Simulation summary

tetragonal Au2ZnGeSe4 in #121 was studied in TM, where its electronic density of states near the Fermi level (within about 0.2 eV) equals 0.059 states/eV per atom.